Within DFT (PBEsol), Pd1 Pt5 (C2/m) (remark: without LO-TO splitting) is found to have a highest-frequency Γ mode without LO–TO splitting of 210 cm-1.
C1 N1 Rb1 (Pmmn) was studied in rSCAN, where its theoretical E_gap equals 5.77 eV.
Within PET-OMAD-S (machine-learned potential), ordered K0.75Na0.25CN (Fmm2) is found to have a Debye characteristic temperature from elastic data of 219.3 K.
Within PET-MAD-S 1.6 (machine-learned potential), Rb5CuSbAs (R3m) is found to have a cell volume per atom of 36.9 Å^3/atom.